Stillinger-Weber (force field) predicts that HgSeTeZn [P$\bar{4}$m2] has a shear modulus (Hill average) of 17.49 GPa, a Young's modulus (Hill average) of 47.07 GPa, an elastic constant C11 of 74.33 GPa, an elastic constant C12 of 35.06 GPa, an elastic constant C13 of 41.84 GPa and an elastic constant C33 of 71.10 GPa.
PET-OMat-S (machine-learned potential) gives SrHg$_{2}$Sn$_{2}$ intermetallic [P2$_{1}$/m] a shear modulus (Hill average) of 8.93 GPa, a Young's modulus (Hill average) of 24.88 GPa, a Poisson's ratio (Hill average) of 0.392, a longitudinal speed of sound in a polycrystal of 2.490 km/s, a transverse speed of sound in a polycrystal of 1.048 km/s and an elastic Debye temperature of 114.0 K.
MACE-MPA-0 (machine-learned potential) predicts that Mn$_{2}$FePtNi$_{2}$ intermetallic [P4mm] has a shear modulus (Hill average) of 58.61 GPa, a Young's modulus (Hill average) of 156.5 GPa, an elastic constant C11 of 230.3 GPa, an elastic constant C12 of 78.63 GPa, an elastic constant C13 of 162.3 GPa and an elastic constant C33 of 205.7 GPa.
MACE-MPA-0 (machine-learned potential) predicts that CoAuPd$_{4}$Sn$_{6}$ intermetallic [P$\bar{3}$m1] has a shear modulus (Hill average) of 26.53 GPa, a Young's modulus (Hill average) of 72.45 GPa, an elastic constant C11 of 112.0 GPa, an elastic constant C12 of 84.54 GPa, an elastic constant C13 of 68.24 GPa and an elastic constant C33 of 143.2 GPa.
PET-OMat-S (machine-learned potential) gives ordered Si$_{0.5}$Ge$_{0.5}$ [P$\bar{4}$m2] a shear modulus (Hill average) of 52.72 GPa, a Young's modulus (Hill average) of 127.0 GPa, an elastic constant C11 of 151.8 GPa, an elastic constant C12 of 18.97 GPa, an elastic constant C13 of 44.93 GPa and an elastic constant C33 of 122.5 GPa.
DFT (LDA) gives the rubidium beryllium arsenide RbBe$_{4}$As$_{3}$ [P4/mmm] a shear modulus (Hill average) of 36.88 GPa, a Young's modulus (Hill average) of 89.90 GPa, an elastic constant C11 of 146.8 GPa, an elastic constant C12 of 8.35 GPa and an elastic constant C13 of 25.29 GPa.
MACE-MPA-0 (machine-learned potential) predicts that Hg$_{3}$Mg$_{3}$Se$_{5}$Te [P3m1] has a shear modulus (Hill average) of 14.24 GPa, a Young's modulus (Hill average) of 38.15 GPa, an elastic constant C11 of 64.61 GPa, an elastic constant C12 of 30.82 GPa, an elastic constant C13 of 25.27 GPa and an elastic constant C33 of 65.97 GPa.
PET-OMat-S (machine-learned potential) gives Al2Fe3Ge [R-3m] (remark: not the ground state) a shear modulus (Hill average) of 70.44 GPa, a Young's modulus (Hill average) of 179.7 GPa, an elastic constant C11 of 238.7 GPa, an elastic constant C12 of 76.68 GPa, an elastic constant C13 of 73.14 GPa and an elastic constant C33 of 281.1 GPa.
PET-OMat-S (machine-learned potential) gives CuHfLiNbSn$_{4}$ [Pmm2] a shear modulus (Hill average) of 45.52 GPa, a Young's modulus (Hill average) of 116.6 GPa, a Poisson's ratio (Hill average) of 0.281, a longitudinal speed of sound in a polycrystal of 4.179 km/s, a transverse speed of sound in a polycrystal of 2.306 km/s and an elastic Debye temperature of 282.8 K.
MACE-MPA-0 (machine-learned potential) gives NbAg$_{2}$ intermetallic [P6/mmm] (on the lattice of NbCu2) a shear modulus (Hill average) of 115.9 GPa, a Young's modulus (Hill average) of 317.5 GPa, an elastic constant C11 of 672.3 GPa, an elastic constant C12 of 372.1 GPa, an elastic constant C13 of 252.5 GPa and an elastic constant C33 of 592.8 GPa.
DFT (PBEsol) gives Cu2HgSiSeS2Te [Cm] a shear modulus (Hill average) of 24.58 GPa, a Young's modulus (Hill average) of 65.89 GPa, a Poisson's ratio (Hill average) of 0.341, a longitudinal speed of sound in a polycrystal of 4.109 km/s and a transverse speed of sound in a polycrystal of 2.020 km/s.
PET-OMat-S (machine-learned potential) predicts that NbCu$_{2}$Al intermetallic [Fm$\bar{3}$m] has a shear modulus (Hill average) of 34.45 GPa, a Young's modulus (Hill average) of 95.90 GPa, an elastic constant C11 of 163.1 GPa, an elastic constant C12 of 139.8 GPa, an elastic constant C44 of 68.28 GPa and a Poisson's ratio (Hill average) of 0.392.